{"formula": "AlCu", "sg": "C2/m, #12", "case": "random distribution of copper vacancies, 12% of Cu sites, equivalent to 6.0 per 100 total lattice sites", "xc": "GGA-PBEsol", "minimum interatomic distance r_min for Cu-Cu pairs [Å]": 2.47, "d_min(Cu–Al) [Å]": 2.34, "minimum interatomic distance r_min for Al-Al pairs [Å]": 2.67}